one-shot HSE06 on r2SCAN+rVV10 orbitals and geometries run on vacuum-separated Hf0.5Zr0.5O2 (-111) slab containing 6 cation layers and constructed from the monoclinic structure (space group P21/c), In-doped on Hf sites, 2 In and 1 O vacancy per 44 Å² cell, Hf and Zr alternating by plane, bare, dopants in the second cation layer (remark: not checked against measurements; includes a move of the O vacancy to the surface) finished: solution energy (taking up bixbyite In2O3 and giving off monoclinic HfO2) = 0.721 eV per In